| formula | symmetry | functional | result |
|---|---|---|---|
| tetragonal Y2Sc2Sn2N | I4/mmm, no. 139 | r²SCAN | mean Bader basin volume V_Bader of Y 17.4 Å³; mean Bader basin volume V_Bader of Sc 11.4 Å³; mean Bader basin volume V_Bader of Sn 41.6 Å³; mean Bader basin volume V_Bader of N 15.1 Å³ |
| monoclinic AgMnP2S6 | C2, no. 5 | r2SCAN+rVV10 | mean Bader basin volume V_Bader of Ag 17.8 Å³; mean Bader basin volume V_Bader of Mn 10.7 Å³; mean Bader basin volume V_Bader of P 10.7 Å³; mean Bader basin volume V_Bader of S 26.0 Å³ |
| orthorhombic Zr2NbRu3 | Cmmm, no. 65 | r²SCAN | mean Bader basin volume V_Bader of Zr 12.8 Å³; mean Bader basin volume V_Bader of Nb 13.9 Å³; mean Bader basin volume V_Bader of Ru 20.3 Å³ |
| cubic Ni7Sn | Fm-3m, no. 225 | r²SCAN | mean Bader basin volume V_Bader of Ni 11.3 Å³; mean Bader basin volume V_Bader of Sn 13.9 Å³ |
| CaBi2RuO8 | P2/m | r²SCAN | mean Bader basin volume V_Bader of Ca 11.3 Å³; mean Bader basin volume V_Bader of Bi 14.1 Å³; mean Bader basin volume V_Bader of Ru 10.3 Å³; mean Bader basin volume V_Bader of O 13.9 Å³ |
| monoclinic Y3In5S12 | P2_1/m, no. 11 | r²SCAN | mean Bader basin volume V_Bader of Y 14.4 Å³; mean Bader basin volume V_Bader of In 16.1 Å³; mean Bader basin volume V_Bader of S 27.3 Å³ |
| tetragonal NaPa(AsO4)2 | I-4m2, no. 119 | r²SCAN | mean Bader basin volume V_Bader of Na 7.4 Å³; mean Bader basin volume V_Bader of Pa 14.9 Å³; mean Bader basin volume V_Bader of As 7.7 Å³; mean Bader basin volume V_Bader of O 14.8 Å³ |
| monoclinic Sb2OSe2 | C2/m, no. 12 | r2SCAN+rVV10 | mean Bader basin volume V_Bader of Sb 22.2 Å³; mean Bader basin volume V_Bader of O 13.9 Å³; mean Bader basin volume V_Bader of Se 30.6 Å³ |
| triclinic C12H15O2S4Sb | P-1, no. 2 | r2SCAN+rVV10 | mean Bader basin volume V_Bader of Sb 26.4 Å³; mean Bader basin volume V_Bader of H 6.8 Å³; mean Bader basin volume V_Bader of C 10.4 Å³; mean Bader basin volume V_Bader of O 13.5 Å³; mean Bader basin volume V_Bader of S 28.0 Å³ |
| monoclinic Rb2NiHCl6 | C2/m, no. 12 | r2SCAN+U+rVV10 | mean Bader basin volume V_Bader of Rb 26.7 Å³; mean Bader basin volume V_Bader of Ni 9.8 Å³; mean Bader basin volume V_Bader of H 2.5 Å³; mean Bader basin volume V_Bader of Cl 28.2 Å³ |
| Na2Pb3ThS6 | C2/m | r2SCAN+rVV10 | mean Bader basin volume V_Bader of Na 9.5 Å³; mean Bader basin volume V_Bader of Pb 24.4 Å³; mean Bader basin volume V_Bader of Th 21.0 Å³; mean Bader basin volume V_Bader of S 31.4 Å³ |
| A15 V3Ge | Pm-3n, no. 223 | r²SCAN | mean Bader basin volume V_Bader of V 11.7 Å³; mean Bader basin volume V_Bader of Ge 18.2 Å³ |
| Hf3SbS8 | R-3m | r2SCAN+rVV10 | mean Bader basin volume V_Bader of Hf 12.2 Å³; mean Bader basin volume V_Bader of Sb 16.3 Å³; mean Bader basin volume V_Bader of S 28.3 Å³ |
| monoclinic Cs3CeF7 | Cm, no. 8 | r²SCAN | mean Bader basin volume V_Bader of Cs 36.6 Å³; mean Bader basin volume V_Bader of Ce 15.5 Å³; mean Bader basin volume V_Bader of F 17.2 Å³ |
| tetragonal Ni6RuPt | P4/mmm, no. 123 | r²SCAN | mean Bader basin volume V_Bader of Ni 10.5 Å³; mean Bader basin volume V_Bader of Ru 14.2 Å³; mean Bader basin volume V_Bader of Pt 16.8 Å³ |
| monoclinic Y2Sc3S7 | C2/m, no. 12 | r²SCAN | mean Bader basin volume V_Bader of Y 14.5 Å³; mean Bader basin volume V_Bader of Sc 10.2 Å³; mean Bader basin volume V_Bader of S 26.5 Å³ |